Computed values

When intact adsorbed hexafluorobutadiene on Ru(0001), with a quarter layer of O in hcp hollows (2×2) (coverage 0.99 per nm²) is calculated with r2SCAN on r2SCAN+rVV10 geometries (remark: at best metastable, as a reacted form is lower; a bond of the surface opens), the work function of the adsorbate-covered surface is 5.92 eV.